Simulation summary

Pd6Ge2P (P-62m) by r2SCAN -> volume 14.7 Å³/atom